Calculated properties

compound & symmetry & case & method & electron affinity χ [eV] \\
\hline
In$_2$BAs$_3$ & P3m1, No. 156 & (11$\bar{2}$0) surface, film 4.1 angstroms in thickness & PBE+D3(BJ) & 3.8 \\
argutite (GeO$_2$) & - & (100) surface, film 6.6 angstroms in thickness & LDA & 6.4 \\
Ga5AlN6 & P31m & (10-10) surface, 14.3 Å film & HSE06@PBE & 3.4 \\
In$_2$PAs & I$\bar{4}$2d, No. 122 & (110) surface, film 6.3 angstroms in thickness & PBE+D3(BJ) & 4.5 \\